compound & space group & system & functional & remark & result \\
\hline
stibnite antimony trisulfide & #62 & Sb-site Ge, on the 4c site with 5 S neighbours at a mean 2.70 Å & r²SCAN+rVV10 & - & distance from the Ge atom to its nearest neighbour, S (charge +1) 2.20 Å; displacement of the Ge atom from the lattice site (charge +1) 0.97 Å \\
cubic dysprosium oxide & - & Dy-site Bi, on the 8a site with 6 O neighbours at a mean 2.28 Å & r2SCAN & - & Bader charge of the Bi atom (defect charge +2) 2.52 e; Bader charge of the Bi atom (defect charge 0) 1.89 e; Bader charge of the Bi atom (defect charge -2) 0.73 e \\
silicon-I & - & substitutional Tc, net spin 2 μB at charge +1 and 1 μB at charge 0 & HSE06 & such energies were too low in their lab check & vertical emission energy if radiative (electron capture at charge +1) 1.03 eV; vertical photoionization energy (hole release from charge +1) 0.11 eV \\
beta-gallium oxide & #12 & C–vacancy defect pair ($\mathrm{C_{O}}$–$\mathrm{V_{O}}$), on the O site with 3 Ga neighbours at a mean 1.91 Å and the O site with 4 Ga neighbours at a mean 2.01 Å, net spin 0 μB at charge 0 and 1 μB at charge -1 & DD-r²SCAN & one charge is never the lowest (negative U); one vibration describes it poorly; the host also self-traps holes; from an extrapolated curve; such barriers missed their lab check, and real ones can be far lower & Marcus capture barrier (hole capture at charge -1) 0.46 eV \\
clean (10-10) surface of AlN & - & surface N atom (bonded to 3 Al, and to Al of the adsorbate; level with the adsorbate-free surface's top heavy atom; one of 2 alike) beside reacted AlEt3 (split into C4H10Al (on Al and N) and C2H5 (on Al)), coverage 1.08 per nm² & r²SCAN+rVV10 & other products may be lower & shortest bond length N-Al 1.86 Å; longest bond length N-Al 1.88 Å; bond length N-Al (to the adsorbate) 1.92 Å \\
reaction cyclo[CH2CHCHCHCHCH]* → C6H6* + H* on Mo/Si-terminated tetragonal MoSi2(110) & - & - & optB88-vdW//rev-vdW-DF2 & not checked against measurements & reaction energy (each species adsorbed separately) -0.01 eV \\
gaseous B(CF3) & - & name: (trifluoromethyl)boron & binary-encounter-Bethe (BEB) theory on G0W0 levels//ωB97X-D3(BJ) & not checked against measurements & electron energy at the peak of the ionization cross section 103 eV \\
Mo & Im-3m & Bi on Mo's site at the ⟨100⟩ edge dislocation, Burgers vector ⟨100⟩, line along ⟨011⟩, glide plane (011), one defect per 8.9 Å of line & PBEsol & - & distance from Bi to its nearest atom (at the core) 2.69 Å; Löwdin charge of Bi (at the core) -0.12 e; distance of its best site from the core's centre 1.4 Å; excess Voronoi volume of its best site in the clean core 23.7 % \\
wurtzite gallium nitride & - & Ta at an interstitial site, net spin 1 μB at charge +4 and 0 μB at charge +3, in a metastable form at charge +3 & r2SCAN & the same atoms are lower as another defect; such energies were too low in their lab check & vertical emission energy if radiative (electron capture at charge +4) 0.67 eV; vertical photoionization energy (hole release from charge +4) 1.69 eV \\
bare TiN(100) & - & one impact of a neutral 15 eV Ar atom, incident along the normal, on a line that passes 1.08 Å from N at the top and 1.12 Å from Ti 0.2 Å below the top, slab at 0 K, at the moment of the greatest force on the projectile & r²SCAN molecular dynamics & one trajectory, not a mean & force on the projectile 21.8 eV/Å; distance from the projectile to the nearest Ti atom 1.81 Å; depth of the projectile (below the host's highest atom, negative above it) -1.14 Å; kinetic energy of the projectile 2.57 eV \\
monoclinic HfO$_{2}$(-111) after fluorination to a coverage of 18.3 F/nm² & - & recoil ejection of F from the surface, kick 25° from the outward normal at a random open azimuth to the F atom, which has 1 F-Hf bond to the surface and is outermost, 1.31 nm² cell at 0 K, one trajectory after a recoil of 8.179 eV & r²SCAN molecular dynamics & - & force pulling the F back (at 7.25 fs) 3.77 eV/Å; force pulling the F back (at 14.62 fs) 2.68 eV/Å; force pulling the F back (at 23.4 fs) 1.74 eV/Å; force pulling the F back (at 35.52 fs) 0.85 eV/Å; force pulling the F back (at 47.24 fs) 0.44 eV/Å \\
zirconium carbide (ZrC) & #225 & Cd diffusion by exchange with a vacancy, on Zr's site, paired with a vacancy of Zr, rich limits set by the pure elements or spontaneous vacancies, ignoring other compounds & optB86b-vdW on r²SCAN geometries & the same calculation in r2SCAN missed its lab check; an upper bound; a lower path may be missing; diffusion in real samples may be far faster & activation energy of diffusion with equilibrium vacancies (Zr-rich) 9.46 eV; activation energy of diffusion with equilibrium vacancies (C-rich) 8.27 eV \\